{"formula": "hexagonal yttrium disilicide", "xc": "DFT-LDA", "near-Fermi-level density of states (DOS, window half-width ≈ 0.2 eV) [states/eV per atom]": 0.581, "avg. Fermi velocity v_F [10⁵ m/s]": 6.922}
{"formula": "In4Al2Sb3As3", "sg": "P-4m2, No. 115", "case": "biaxial ε_∥ = -1.2%, (001) plane", "xc": "PET-OMat-S (machine-learned potential)", "V/N [Å³ per atom]": 30.4}
{"formula": "tetragonal strontium stannate", "case": "-1.2% uniaxial strain parallel to [110]", "xc": "GGA-PBEsol", "strong-absorption onset (α = 10 μm⁻¹) [eV]": 3.387, "reflectance at 589 nm [%]": 15.05, "n(589 nm)": 2.268, "optical constant k at λ = 589 nm": 0.005, "n(193 nm)": 2.488, "optical constant k at λ = 193 nm": 0.750}
{"formula": "Cd5SnS5Se", "sg": "Cm, No. 8", "xc": "PET-OMat-S+D3(BJ) (machine-learned potential)", "remark": "without LO-TO splitting", "top zone-centre optical mode [1/cm]": 304}
{"formula": "URuB4", "sg": "Cmmm, No. 65", "case": "+2% uniaxial strain parallel to [001]", "xc": "MS-B86bl", "calculated E_g [eV]": 0.00}
{"formula": "GeSi13", "sg": "Cm, No. 8", "case": "+1.6% uniaxial strain parallel to [010]", "xc": "LAK", "m_h* (harmonic average over directions) [m_e]": 0.230}
{"formula": "BaCaBiF", "sg": "P4/nmm, No. 129", "xc": "r²SCAN", "heat of formation [eV per atom]": -2.23}
{"formula": "C4H9N5", "sg": "C2/c, No. 15", "xc": "rVV10", "remark": "doubtful", "m_h* (harmonic average over directions) [m_e]": 3.969}
{"formula": "Au3Cd2AsO6", "sg": "C2/m", "xc": "MACE-MPA-0 (machine-learned potential)", "V/N [Å³ per atom]": 14.9}
{"formula": "Ti3Cu4", "sg": "I4/mmm", "case": "+0.75% uniaxial strain along [110]", "xc": "EAM (force field)", "energy difference ΔE with respect to the unstrained lattice [meV per atom]": 0.218, "axial stress under uniaxial loading (tensile positive) [GPa]": 0.744}
{"formula": "Pb6Mg4Se4TeS5", "sg": "Pm", "xc": "PET-MAD-S 1.6 (machine-learned potential)", "heat of formation [eV per atom]": -0.95}
{"formula": "BSiPN4", "sg": "R3, No. 146", "xc": "r²SCAN", "average electron effective mass [m_e]": 1.56}
{"formula": "CoNi3Se4", "sg": "P-43m, No. 215", "case": "biaxial ε_∥ = -1%, (110) plane", "xc": "mBEEF", "near-Fermi-level density of states (DOS, window half-width ≈ 0.2 eV) [states/eV per atom]": 0.627, "spin polarisation near the Fermi level [%]": 43.71, "maximum local spin moment [Bohr magnetons]": 1.481}
{"formula": "W2Pt4CuNi", "sg": "P4/nmm, No. 129", "xc": "r²SCAN", "theoretical density [g/cm3]": 18.51, "mean nearest-neighbour distance [Å]": 2.707, "length of lattice vector a [Å]": 3.829, "c lattice constant [Å]": 15.55, "mean distance d_avg of the 12 nearest atoms from the Pt site [Å]": 2.721}
{"formula": "lanthanum titanium trioxide (LaTiO3)", "sg": "Imma, No. 74", "case": "same cell size and shape as LaGaO3", "xc": "PBEsol+DMFT", "largest paramagnetic-state d-shell local moment at long times [Bohr magnetons]": 0.328, "max. d-shell μ_inst [Bohr magnetons]": 1.345, "m*/m_band": 1.562}
{"formula": "CoInGe", "sg": "P4/nmm, No. 129", "xc": "GGA-PBEsol", "magnetic moment per atom [Bohr magnetons per atom]": 0.19}
{"formula": "ScB4P5", "sg": "I-4", "xc": "HSE", "V/N [Å³ per atom]": 13.7}
{"formula": "Ti2Pt3", "sg": "Cmcm, No. 63", "xc": "HSE", "near-Fermi-level density of states (DOS, window half-width ≈ 0.2 eV) [states/eV per atom]": 0.421}
{"formula": "PbSi4C4Sn", "sg": "Cm, No. 8", "xc": "r²SCAN", "heat of formation [eV per atom]": 0.45}
{"formula": "GaSb4P2As3", "sg": "R3m", "xc": "HSE", "near-Fermi-level density of states (DOS, window half-width ≈ 0.2 eV) [states/eV per atom]": 0.065}
{"formula": "HgMn6Se7", "sg": "I-4m2", "xc": "LAK", "magnetic moment per atom [Bohr magnetons per atom]": 2.14}
{"formula": "ScCoBC", "sg": "Pmc21", "xc": "MACE-MPA-0 (machine-learned potential)", "remark": "without LO-TO splitting", "top zone-centre optical mode [1/cm]": 1091}
{"formula": "Mn2Fe2Co3", "sg": "Cm, No. 8", "xc": "MEAM (force field)", "remark": "without LO-TO splitting", "top zone-centre optical mode [1/cm]": 279}
{"formula": "SrTlO6I", "sg": "P312, No. 149", "xc": "optB88-vdW", "C33 [GPa]": 81.78, "C44 [GPa]": 34.07, "Poisson's ratio ν_H in the Hill approximation": 0.324, "polycrystalline longitudinal elastic wave velocity v_l [km s⁻¹]": 4.478, "transverse sound velocity v_t of the polycrystalline aggregate [km s⁻¹]": 2.287, "Debye characteristic temperature from elastic data [K]": 301.7}